| Formula | Symmetry | Method | Formation enthalpy [eV atom⁻¹] | measured |
|---|---|---|---|---|
| Ba₂Pd₆PtGe | C2/m | r2SCAN | -0.56 | - |
| Cs₂PtHg | P-3m1 | r2SCAN | -0.25 | - |
| NaNiIrO₄ | Imma | r2SCAN+U | -1.24 | - |
| Ni3(AsO4)2 | Cmce | r2SCAN+U | -1.42 | Ni3(AsO4)2 (phase not stated): formation enthalpy = -1849.3 kJ/mol, or -1.4744 eV/atom (298.15 K) |
| RbMnBr₃ | P6₃cm | r2SCAN+U+rVV10 | -1.58 | - |
| LaIr | Cmcm | r2SCAN | -0.74 | - |
| C₁₆H₁₄BrNO₄ | P2₁ | r2SCAN+rVV10 | -0.19 | - |
| Rb3AuH | P21/m | r2SCAN+rVV10 | -0.11 | - |
| BaPt₃Al₅ | Cmcm | r2SCAN | -0.98 | - |
| C₆H₁₀N₈O₅ | P-1 | r2SCAN+rVV10 | -0.48 | - |
| BaAl₃Br₁₂ | R3c | r2SCAN+rVV10 | -1.35 | - |
| Yb₅O₄(SeO₃)₂Cl₃ | C2/m | r2SCAN | -2.54 | - |
| Y₂MgRh | P4/mmm | r2SCAN | -0.49 | - |
| LaCoCuP2 | I-4m2 | r2SCAN | -0.86 | - |
| CsAtBr₄ | C2/c | r2SCAN+rVV10 | -0.87 | - |
| K2AgCuCl4 | Imma | r2SCAN+rVV10 | -1.39 | - |